Within hybrid DFT (HSE06), W4Nb3 [I4/mmm] is found to have a formation energy from the elements of -0.05 eV/atom.
Within PET-MAD-S 1.6 (machine-learned potential), SrZn2As2 [I4/mmm] is found to have a formation energy from the elements of -0.75 eV/atom.
Within hybrid DFT (HSE06), BaSrAuSb [F-43m] is found to have a formation energy from the elements of -1.00 eV/atom.
Within DFT (r2SCAN), TaMo2S2Se4 [P3m1] (remark: doubtful: it includes the strain energy of another functional's geometry) is found to have a formation energy from the elements of -0.71 eV/atom.
NbB4 [Immm] was studied in AM05, where its formation energy from the elements equals -0.13 eV/atom.
ZnGa2HfN4 [I-42m] was studied in DFT (PBEsol), where its formation energy from the elements equals -0.72 eV/atom.
Within DFT (r2SCAN), BaSr5SSe3Te2 [Cm] is found to have a formation energy from the elements of -2.26 eV/atom.
Within MACE-MPA-0 (machine-learned potential), HfNb2N [P4/nmm] is found to have a formation energy from the elements of -0.85 eV/atom.
Within r²SCAN+D3(BJ)-ATM, YInO3 [Cm] (remark: doubtful: it includes the strain energy of another functional's geometry) is found to have a formation energy from the elements of -2.83 eV/atom.
Within r²SCAN+D3(BJ)-ATM, Ca2GeAl [Cmcm] is found to have a formation energy from the elements of -0.52 eV/atom.
Within AM05, HfS2 [Pca21] is found to have a formation energy from the elements of -1.40 eV/atom.
CrGaV2O8 [C2/m] was studied in rVV10 (remark: doubtful: it includes the strain energy of another functional's geometry), where its formation energy from the elements equals -2.29 eV/atom.
HfPdSi [C2/m] was studied in PET-OMAD-S (machine-learned potential), where its formation energy from the elements equals -0.93 eV/atom.
Al4P3Bi [R3m] was studied in r²SCAN+SOC, where its formation energy from the elements equals -0.45 eV/atom.
TaCu2In [Fm-3m] was studied in MACE-MPA-0 (machine-learned potential), where its formation energy from the elements equals 0.17 eV/atom.
ZrTaSnTe6 [P3m1] was studied in vdW-DF-cx (remark: doubtful: it includes the strain energy of another functional's geometry), where its formation energy from the elements equals -0.39 eV/atom.
Within hybrid DFT (HSE06), CsAlF4 [P4/mmm] is found to have a formation energy from the elements of -3.49 eV/atom.
TaNbNi [Fmmm] was studied in DFT (r2SCAN), where its formation energy from the elements equals -0.21 eV/atom.
Ti5TaAl2C4 [P3m1] was studied in MS-B86bl, where its formation energy from the elements equals -0.80 eV/atom.
BaAl2AgGe [I4mm] was studied in BLYP (remark: doubtful: it includes the strain energy of another functional's geometry), where its formation energy from the elements equals -0.41 eV/atom.
Within DFT (r2SCAN), Pb6SiO8 [F-43m] is found to have a formation energy from the elements of -1.61 eV/atom.
Within hybrid DFT (HSE06), SnZn4Se5 [I-4] is found to have a formation energy from the elements of -0.67 eV/atom.
ZrRu2Sb [P4/mmm] was studied in DFT (PBEsol), where its formation energy from the elements equals -0.43 eV/atom.
A15 Nb3Pt was studied in hybrid DFT (HSE06) (remark: doubtful: it includes the strain energy of another functional's geometry), where its formation energy from the elements equals -0.51 eV/atom.